Calculations on Ce-substituted Hf0.5Zr0.5O2 (monoclinic, P21/c) with a Ce cation fraction of 6.25% (epitaxially strained to the (111) plane of the polar phase at +3% biaxial strain, in its own lowest-energy orientation, single Hf15Zr15Ce2O64 SQS) with r2SCAN+rVV10 yield a volumetric mass density of 8.049 g cm⁻³ and an effective infrared-active mode frequency of 326 cm^-1.
Calculations on gaseous O2CH (name: the neutral radical of the formato ligand) with ωB97M-V without VV10//ωB97X-D3(BJ) yield a μ_tot of 1.89 D.
With rev-vdW-DF2, we obtain for CH3NCCH(ads) on RuAl(100) with Al termination a total net Bader charge summed over the adsorbate atoms of -2.31 e, an adsorbate-induced work function change, one adsorbate per 1.07 nm² of -0.07 eV and a highest adsorbate normal-mode frequency (harmonic approximation) of 2997 cm^-1.
With optB88-vdW//rev-vdW-DF2, we obtain for the decomposition of adsorbed Ni(CH3CH(CH3)NC(CH2)NCH(CH3)CH3) to an adsorbed Ni atom and adsorbed CH3CH(CH3)NC(CH2)NCH(CH3)CH3 on the Si-terminated (111) surface of NiSi2 (remark: this method puts whole depositions too far uphill) a reaction energy for separately adsorbed reactants and products of -0.19 eV.
Calculations on the reaction CCCCO* → CCC* + CO* on Mo(110) with optB88-vdW//rev-vdW-DF2 (remark: the same calculation in rev-vdW-DF2 missed its lab check) yield an E_a from the adsorbed reactant of 0.61 eV.
With r2SCAN+rVV10, we obtain for the band of the N-C stretch of CH3 bonded to N (the 3rd highest in wavenumber of 3 such; 2 modes per cell) at the reacting site after the step N-H* + Hf(NEtMe)4 → N-Hf(NEtMe)3* + HNEtMe on β-phase Si3N4 (0001) surface with areal densities of 6.0 NH2/nm² and 6.0 NH/nm² (cell covering 1.5 square nanometres) (remark: such values missed their lab check in r2SCAN+rVV10; the product may have lower forms) a harmonic freq. (intensity-weighted avg.) of 1000 cm^-1.
With DD-PBE0, we obtain for a single F-for-O substitution in an amorphous oxide with cation composition In:Ga:Zn = 2:1:1 (remark: a learned potential made the glass; not checked against measurements; some sites trap no further electrons; some of its traps are shallow in r2SCAN, and may ionise in a larger cell) a σ of ε(+1/-1) over sites of 0.37 eV.
With LAK on r2SCAN geometries, we obtain for an In atom (bonded to 6 O; 2.96 Å from the defect) at interstitial H (charge -1; as H on metal; nearest metals In at 1.7 Å, Ga at 2.3 Å, In at 3.0 Å, Ga at 3.2 Å and Ga at 3.2 Å) in amorphous In-Ga oxide (In:Ga = 3:1) (remark: such values missed their lab check, which had only other elements; a learned potential made the glass; the structure isn't a minimum in HSE06; usually not the lowest form at this charge; includes a lasting rearrangement of the glass) a ¹¹⁵In quadrupolar coupling constant C_Q of 336 MHz.
With ωB97M-V//ωB97X-D3(BJ), we obtain for dissociative electron attachment to gas-phase MoF5(OH) yielding F⁻ and MoF4(OH) (remark: not checked against measurements) a thermochemical threshold at 0 K of -0.01 eV.
Calculations on the gas-phase dissociative ionization e⁻ + AlH(OMe) → AlH⁺ + OCH3 + 2 e⁻ with B2GP-PLYP-D3(BJ)//ωB97X-D3(BJ) (remark: not checked against measurements) yield a thermochemical threshold at 0 K of 11.61 eV.
Calculations on a Ba atom occupying a Si lattice site in α-quartz silicon(IV) oxide (P3221) with HSE06 (remark: this charge state isn't settled) yield a nearest-neighbour Ba–O distance, charge state -2 of 2.36 Å and a Ba displacement from the ideal lattice site, charge state -2 of 0.93 Å.
With HSE06, we obtain for 4H-carborundum (polytype: 4H, site: Si_h (hexagonal)) a smallest eigenvalue of the on-site force-constant matrix of Si of 26.4 eV/Å², an on-site IFC of Si (intermediate axis) of 27.1 eV/Å² and an on-site IFC of Si (stiffest axis) of 27.1 eV/Å².
With r2SCAN, we obtain for an O atom (bonded to 1 In and 3 Zn; 3.94 Å from the defect) at an O vacancy (charge 0; the missing O was bonded to 1 In and 3 Zn; nearest metals Zn at 1.7 Å, Zn at 1.9 Å, In at 2.2 Å, Zn at 2.4 Å and Zn at 3.1 Å) in amorphous In-Zn oxide (In:Zn = 1:3) (remark: not checked against measurements; a learned potential made the glass; it may ionize in a larger cell; with the core hole its sign may differ) an initial-state O 1s core-level binding energy shift relative to the O average in the defect-free film of 0.09 eV and an O 1s binding energy shift in the initial-state approximation, relative to the same atom without the defect of -0.06 eV.
Calculations on a vacancy of Te beside a vacancy of Te across the layer in free-standing monolayer 2H-WTe2 with r2SCAN+rVV10 (remark: such values missed their lab check) yield a (−1/0) charge transition level above the VBM of 1.16 eV, a (−1/0) charge transition level below the CBM of 0.02 eV, an ε(0/-1) vs. vacuum of -3.72 eV, a (−2/−1) charge transition level above the VBM of 1.65 eV, a (−2/−1) charge transition level below the CBM of -0.48 eV and an ε(-1/-2) vs. vacuum of -3.23 eV.
Calculations on the reaction cyclo[CH(SiH3)CHCHCHCH]* → (Cp)* + SiH3* on Si-terminated MnP-type RhSi(011) (axes b < a < c) with harmonic transition-state theory on optB88-vdW//rev-vdW-DF2 (remark: the same calculation in rev-vdW-DF2 missed its lab check on barriers; a pose with a barely broken bond is lower; it probably has a faster way to split; only an estimate, as no saddle converged) yield a log10(k_f/s⁻¹) at 200 °C of 9.1, a log10(k_f/s⁻¹) at 300 °C of 9.9 and a log10(k_f/s⁻¹) at 400 °C of 10.5.
Calculations on substitutional Pb on the W site in freestanding 2H-WS2 monolayer with dielectric-dependent range-separated hybrid r2SCAN (remark: a further charge may be stable) yield a highest stable charge state of 1 e and a minimum stable charge state of -2 e.
With LAK on r2SCAN geometries, we obtain for F-43m SiGe with [In_Si] = 1.5×10²¹ cm⁻³ (6.25% of Si sites) (periodically doped ordered alloy, neutral impurities, r2SCAN cell parameters from before doping, excluding SOC) (remark: the same calculation in HSE06 missed its lab check) a calculated bandgap shift of the undoped host with the same number of holes and a uniform compensating background of 0.030 eV, an optical mass of the pristine host at the same hole density with compensating jellium of 0.365 m_0 and an unscreened plasma energy of the undoped host at the same hole concentration with a jellium background of 2.35 eV.
With r2SCAN+rVV10, we obtain for a free-standing (001) film of 6 cation layers cut from antipolar orthorhombic (Pbca) ZrO2 (indexed on a 10.1 × 5.3 × 5.1 Å cell, at +1.5% biaxial strain, bare) (remark: not checked against measurements; the k-mesh can miss a band edge) an energy from the valence band maximum to the vacuum level (average of both surfaces) of 8.05 eV, an electron affinity χ (two-surface average) of 4.04 eV and a calculated band-gap energy (counting any surface states) of 4.0 eV.
With RPBE on rescaled r2SCAN geometries, we obtain for mode I cleavage on (111) in copper (Fm-3m) (fracture between adjacent planes of atoms initially 2.06 Å apart) (remark: not checked against measurements) a relaxed work of separation W_sep in the 1×1 surface cell (both surfaces combined) of 2.23 J m-2, an unrelaxed work of separation (both surfaces combined) of 2.23 J m-2 and an ideal cleavage strength (rigid separation, estimated at the opening where the r2SCAN stress peaks) of 17.4 GPa.
With PBEsol, we obtain for interstitial O at the Σ11 (113)[1-10] symmetric tilt grain boundary in L12 Al3Sc (boundary loaded with 0.9 solute atoms per nm²) (remark: not checked against measurements) a ΔE_seg, most stable site, referenced to the like site in bulk Al3Sc (negative for binding) of -1.04 eV.
With r2SCAN with semicore states, we obtain for a Zn atom (bonded to 4 O at 1.87 to 2.12 Å) in amorphous 3:1:1 indium-gallium-zinc oxide (undefected host, quenched structure no. 3) (remark: such values missed their lab check; a learned potential made the glass) a ⁶⁷Zn quadrupole coupling C_Q (eQV_zz/h) of -32.2 MHz.
With r2SCAN, we obtain for a Si atom occupying an In lattice site adjacent to H in an interstitial position in c-diindium trioxide (q = +2, 6-fold coordinated In site, host In–O bond lengths 2.13–2.23 Å) (remark: such values missed their lab check, which had only other elements) an In 3d binding energy shift relative to defect-free bulk in the initial-state approximation (single atom 4.6 Å from the defect centre) of 0.91 eV.
Calculations on interstitial H at the intrinsic stacking fault on (111) in Ge (Fd-3m) (charge +1, relative to its lowest site in the bulk) with r2SCAN (VASP) (remark: not checked against measurements) yield an E_seg (0.0 Å from the fault midplane, coordinated by 2 Ge) of -0.041 eV, an E_seg (1.3 Å from the fault midplane, coordinated by 1 Ge) of 0.554 eV, an E_seg (1.6 Å from the fault midplane, coordinated by 2 Ge) of -0.065 eV, an E_seg (3.3 Å from the fault midplane, coordinated by 2 Ge) of -0.019 eV, an E_seg (4.9 Å from the fault midplane, coordinated by 2 Ge) of 0.009 eV and an E_seg (11.0 Å from the fault midplane, coordinated by 1 Ge) of 0.817 eV.
Calculations on Cr at the (10-12)[1-210] symmetric tilt grain boundary in hcp Ru (substituting on the most compressed Ru site, one solute atom per 0.69 nm²) with r2SCAN (remark: this method missed its lab check) yield a ΔE_seg (bulk Ru substitutional reference, negative = exothermic segregation) of -0.41 eV.
With rev-vdW-DF2, we obtain for an ordered monolayer of the thiol C4H10S (R-SH → RS* + ½ H2, R = butyl) on bare Ag(111) surface (coverage 4.63 molecules nm⁻², 1 per surface cell) (remark: without the metal adatoms that real thiolates bind) a number of tail bonds in the gauche conformation of 0 per cell, an average number of bonds anchoring the adsorbate to the surface of 2 per molecule and an average S(molecule)–Ag(surface) bond distance of 2.52 Å.
With scalar-relativistic r2SCAN, we obtain for an isolated pair of neutral Ni and Bi atoms (lowest electronic state found, positive if the Bi end is positive) a dipole moment at a separation of 0.8 Å of 0.53 D, a dipole moment at a separation of 0.9 Å of -1.07 D, a dipole moment at a separation of 1 Å of 0.38 D, a dipole moment at a separation of 1.1 Å of -0.71 D, a dipole moment at a separation of 1.2 Å of -0.59 D and a dipole moment at a separation of 1.3 Å of 0.83 D.
Calculations on Os lattice-matched in-plane to an Ni(111) substrate with PBEsol (remark: the same calculation in r2SCAN+rVV10 missed its lab check on wetting) yield an energy change per atom on transferring metal from its unstrained bulk to monolayer 1 (negative when it wets) of 1.05 eV, an energy per atom to add ML 2, referenced to strain-free bulk metal of 1.25 eV, a change in surface energy on adding the first monolayer, relative to the bulk metal of 3.23 J m-2 and a binding energy per atom of the first monolayer relative to free atoms (positive = bound) of 8.41 eV.
With ωB97X-D3(BJ), we obtain for gaseous AsOCl⁻ (doublet, anion of: chlorooxoarsenic) a vibrational wavenumber in the harmonic approximation (mode 1 out of 3, lowest first) of 198 cm^-1, a vibrational wavenumber in the harmonic approximation (mode 2 out of 3, lowest first) of 283 cm^-1 and a vibrational wavenumber in the harmonic approximation (mode 3 out of 3, lowest first) of 939 cm^-1.
Calculations on a freestanding (001)-oriented antipolar Pbca Hf0.5Zr0.5O2 thin film with a thickness of 2 cation layers (Miller indices referred to a 10.0 × 5.2 × 5.1 Å cell, alternating Hf and Zr planes, clean surface) with HSE06 on r2SCAN+rVV10 geometries (remark: not checked against measurements) yield a ΔE_bulk of the parent phase relative to the m-phase (P21/c) of 55.9 meV per cation.
Calculations on the reaction Cl2O(g) → ClO(g) + Cl(g) with B2GP-PLYP-D3(BJ)//ωB97X-D3(BJ) (remark: not checked against measurements) yield a bond dissociation energy D_0 of 1.37 eV.
Calculations on a Ti atom occupying a Ga lattice site in CuAu-type In0.5Ga0.5As (alloy with ordered site occupancies, energetically preferred defect structure taken separately for each charge) with DD-r2SCAN (remark: not checked against measurements) yield a V_rel (q = 0) of 5.2 Å3, a slope of the defect formation energy versus biaxial strain in the (001) plane (tensile positive) for charge state 0 of -56 meV/% and a slope of the formation energy with tensile strain under uniaxial stress along [100] of the tetragonal cell, charge 0 of -27 meV/%.
With CCSD(T)//ωB97X-D3(BJ), we obtain for gaseous AlMe2Cl (name: chlorodimethylaluminium (DMAC)) a vertical ionization potential of 10.30 eV and an adiabatic ionisation potential (AIP) of 9.57 eV.